Calculated properties

crystal; symmetry; method; result
MgFeCrO4; #91; r2SCAN+U; "rms displacement along one axis at 0 K (Mg) 0.048 Å; rms displacement along one axis at 0 K (Fe) 0.037 Å; rms displacement along one axis at 0 K (Cr) 0.035 Å; rms displacement along one axis at 0 K (O) 0.051 Å"
Sr2LaPtO6; #14; r2SCAN; "rms displacement along one axis at 0 K (Sr) 0.043 Å; rms displacement along one axis at 0 K (La) 0.033 Å; rms displacement along one axis at 0 K (Pt) 0.026 Å; rms displacement along one axis at 0 K (O) 0.062 Å"
PtGaO4; #109; r2SCAN; "rms displacement along one axis at 0 K (Pt) 0.023 Å; rms displacement along one axis at 0 K (Ga) 0.036 Å; rms displacement along one axis at 0 K (O) 0.051 Å"
Li3NbO4; #31; r2SCAN; "rms displacement along one axis at 0 K (Li) 0.081 Å; rms displacement along one axis at 0 K (Nb) 0.037 Å; rms displacement along one axis at 0 K (O) 0.059 Å"
SrSiTeO6; #149; r2SCAN; "rms displacement along one axis at 0 K (Sr) 0.040 Å; rms displacement along one axis at 0 K (Si) 0.041 Å; rms displacement along one axis at 0 K (Te) 0.029 Å; rms displacement along one axis at 0 K (O) 0.053 Å"
BaAu; Pnma; r2SCAN; "rms displacement along one axis at 0 K (Ba) 0.044 Å; rms displacement along one axis at 0 K (Au) 0.043 Å"
SrBr2; P4/n; r2SCAN+rVV10; "rms displacement along one axis at 0 K (Sr) 0.048 Å; rms displacement along one axis at 0 K (Br) 0.051 Å"
BaCu(CO3)F2; P63/m; r2SCAN; "rms displacement along one axis at 0 K (Ba) 0.038 Å; rms displacement along one axis at 0 K (Cu) 0.045 Å; rms displacement along one axis at 0 K (C) 0.051 Å; rms displacement along one axis at 0 K (O) 0.060 Å; rms displacement along one axis at 0 K (F) 0.067 Å"